DFT results

At the PET-OMAD-S (machine-learned potential) level, Sc4InN5 in C2/m shows a bulk modulus K of 195 GPa.